First-principles data

Within PET-OMat-S (machine-learned potential), Sb2MnFeO6 (space group R3) (remark: not the ground state) is found to have a mean atomic volume of 13.6 Å³ per atom. rhombohedral magnesium tin oxide Mg6SnO7 (space group R-3m) was studied in r2SCAN+rVV10, where its calculated VBM–CBM gap equals 0.45 eV. Within GW (G0W0@PBE), monoclinic Ge3O8Ti (space group P2/m) is found to have a calculated minimum direct energy gap of 3.202 eV. Within PET-OMat-S (machine-learned potential), Co2Ni3Si10 (space group R-3m) (+1.5% uniaxial strain along [0001]) is found to have a mean atomic volume of 13.1 Å³ per atom. orthorhombic hafnium tantalum carbide HfTa4C5 (space group Immm) was studied in DFT-r2SCAN, where its maximum first-shell C–neighbour separation r_max equals 2.275 angstrom. monoclinic intermetallic Nb2TiRe (space group P2/m) was studied in DFT-PBEsol, where its density of electronic states g(E) within roughly 0.2 eV on either side of the Fermi level equals 1.021 states/eV per atom. monoclinic GeS2SnTe2 (space group Pm) was studied in optB88-vdW, where its mean atomic volume equals 30.3 Å³ per atom. Within DFT-PBE, In3Sn2 (space group Fmmm) is found to have a density of electronic states g(E) within roughly 0.2 eV on either side of the Fermi level of 0.507 states/eV per atom. Within HSE06@PBE, monoclinic ordered In0.5Al0.5Sb (space group Cm) is found to have a calculated VBM–CBM gap of 1.13 eV. Within MS2, trigonal Al3AsPSb (space group P3m1) is found to have a conduction-band effective mass of 0.34 m_0. Within LAK, orthorhombic niobium titanium vanadium silicide NbTi2VSi4 (space group Pmm2) (remark: doubtful: it includes the strain energy of another functional's geometry) is found to have an enthalpy of formation of -0.31 eV per atom. Within WC, rhombohedral ordered In0.5Sc0.5N (space group R3m) is found to have a mean atomic volume of 15.0 Å³ per atom. monoclinic CSW (space group C2/m) was studied in DFT-r2SCAN, where its mean atomic volume equals 11.9 Å³ per atom. Within DFT-PBE, α-CsI3Sn (+1.6% uniaxial strain along [001]) is found to have an E(ε) − E(0) of 1.302 meV/atom and a σ (uniaxial, tension positive) of 0.502 GPa. trigonal Ge2Te5Ti2 (space group P-3m1) was studied in rev-vdW-DF2, where its enthalpy of formation equals -0.35 eV per atom. Within DFT-PBE, orthorhombic ordered PtGe0.5Si0.5 (space group Pmn21) (-0.75% biaxial strain in the (010) plane) is found to have an E(ε) − E(0) of 1.219 meV/atom and a half-trace of the in-plane stress tensor (compression negative) of -1.489 GPa.